Ca3PbF8 [P4/mmm], neutral F interstitial, 24-atom cell; r2SCAN; total magnetic moment per cell 1 Bohr magnetons; maximum local spin moment 0.185 Bohr magnetons